Computed values

Within r2SCAN on r2SCAN+rVV10 geometries, a surface Hf atom (bonded to 6 O, and to N of the adsorbate; 1.9 Å below the adsorbate-free surface's top heavy atom) beside intact adsorbed Hf(NEtMe)4 on hydroxylated m-HfO₂(-111) with 2.3 terminal OH, 2.3 bridging OH and 2.3 H₂O per nm² (adsorbate coverage of 0.76 per nm²) (remark: at best metastable, as a reacted form is lower; a bond of the surface opens) is found to have an atoms-in-molecules (AIM) charge on Hf in the ground state of 2.65 e and a net Bader charge of the core-ionized hafnium atom, core-hole charge included of 2.76 e.